| Crystal | Symmetry | Case | Theory | RPA-corrected E$_{vac}$ (most electronegative element) [eV] |
|---|---|---|---|---|
| orthorhombic PtSi | Pnma | neutral Si vacancy | r²SCAN with the RPA's correction | 0.55 |